Within HSE06@PBE, the GaAlAs2 (100) surface (#31) (6.1 Å thin film) is found to have a calculated band gap of 0.95 eV.

Within HSE06, HfTiO4 (#4) is found to have a calculated band gap of 4.02 eV. Experiment gives HfTiO4 (orthorhombic, Pbcn) an optical gap of 3.42 eV (film, annealed, indirect allowed transition, XPS Hf:Ti 0.38:0.62, optical absorption).

the PbGe (110) surface (#216) (13.6 Å thin film) was studied in PBE, where its calculated band gap equals 0.00 eV.

In2Bi (#194) was studied in PBE, where its calculated band gap equals 0.00 eV.